A Ga atom (bonded to 3 N at 1.95 to 1.97 Å and 1 O at 1.96 Å; 5.3 Å from the defect's centre; 0.8 Å into the GaN from the interface at the Ga face (0001) of GaN) at a Ga vacancy (charge 0; spin moment 3 μB; 6.1 Å into the GaN from the interface at the Ga face (0001) of GaN) in a stack of Al2O3-covered GaN(0001) was studied in PBEsol ΔSCF on HSE06 geometries (remark: atoms' shifts narrowly missed their lab check; one small model of the interface; the glass has partly ordered), where its initial-state contribution to the Ga 2p core-level shift relative to the mean line position inside defect-free GaN equals 0.15 eV and its ΔEB(Ga 2p), final-state component, referred to the average line inside the GaN in the defect-free structure equals 0.15 eV.
Within r²SCAN ΔSCF, an Au_Ga center in CuAu-I ordered InGaAs2 (In and Ga in alternate (001) planes (the real alloy is mostly random), charge 0, atom: Ga with 4 As at 2.43 to 2.49 Å, 4.3 Å from the defect) (remark: such values missed their lab check, which had only other elements; one k-point can split like atoms by about 0.3 eV) is found to have a Ga 2p BE shift due to initial-state effects, relative to the perfect lattice of -0.13 eV.